DFT results

Cu8In7GaSe8S8 in C2 by HSEsol → density ρ 5.36 g/cm3, energy relative to competing phases 11 meV per atom
Ta5Si3N in P63/mcm by r2SCAN meta-GGA → density ρ 12.93 g/cm3, energy relative to competing phases 57 meV per atom, cohesive energy Ec 7.26 eV per atom, density of states at the Fermi level 0.33 per eV per atom
Y2PS in I4_1/amd by r²SCAN+rVV10 → density ρ 4.58 g/cm3, energy relative to competing phases -9 meV per atom, cohesive energy Ec 6.00 eV per atom, density of states at the Fermi level 0.29 per eV per atom
chalcopyrite CuGaTe2 in I-42d by r2SCAN meta-GGA → density ρ 5.91 g/cm3, energy relative to competing phases -36 meV per atom, cohesive energy Ec 3.16 eV per atom [experiment: density 5.87 g/cm³ (chalcopyrite), cohesive energy 3.239 eV per atom (heat of atomization)]
Ba8Sr7Bi8In8IrO48 in P1 by GGA-PBEsol → density ρ 7.34 g/cm3, energy relative to competing phases 53 meV per atom, density of states at the Fermi level 0.05 per eV per atom
LiCaSb in Pnma by r2SCAN meta-GGA → density ρ 3.80 g/cm3, energy relative to competing phases -85 meV per atom, cohesive energy Ec 3.18 eV per atom
AgGaSeS in Cc by r²SCAN+rVV10 → density ρ 5.27 g/cm3, energy relative to competing phases 3 meV per atom, cohesive energy Ec 3.56 eV per atom
NbTcBe4 in F-43m by r2SCAN meta-GGA → density ρ 5.96 g/cm3, energy relative to competing phases -99 meV per atom, cohesive energy Ec 5.09 eV per atom, density of states at the Fermi level 0.08 per eV per atom